Crystal & Symmetry & Functional & Antiferromagnetic transition temperature [K] & T_ord (mean field) [K] & Weiss temperature [K] & Energy span of the magnon dispersion [meV] & Highest magnon speed [km/s] \\
\hline
MnMg₃Te₄ & P-4m2, no. 115 & r²SCAN & 74 & 183 & -184 & 20 & 9.3 \\